With HSE06 hybrid DFT, we obtain for Pt8Cr2V in Immm, No. 71 (remark: doubtful: it includes the strain energy of another functional's geometry) a ΔEf of -0.37 eV atom⁻¹.